Computed values

* hexagonal La2O3 (space group P-3m1), Y on La's site next to Y on La's site, charge -1, spin 1/2, about C1 symmetry, nucleus: La with 7 O at 2.35 to 2.89 Å, with the most spin: HSE (remark: the defect's images may have set the spin's place; the isotropic part lacks core polarization) ¹³⁹La isotropic hyperfine coupling constant -6.49 MHz, b(¹³⁹La) (A∥ = a$_{iso}$ + 2b) 5.93 MHz